First-principles data

Compound & Space group & Method & Result \\
\hline
BaCuRuO5 & P42/mmc, No. 131 & DFT-r2SCAN & largest atom-resolved magnetic moment 1.37 μB; saturation magnetisation μ_0M_s 0.00 T; E(lowest non-FM order) − E(FM) -123 meV per magnetic atom \\
CrFe7Be15Si & R3m, No. 160 & DFT-r2SCAN & largest atom-resolved magnetic moment 2.55 μB; saturation magnetisation μ_0M_s 0.91 T; absolute DOS spin polarization at E_F 47 %; E(lowest non-FM order) − E(FM) 26 meV per magnetic atom \\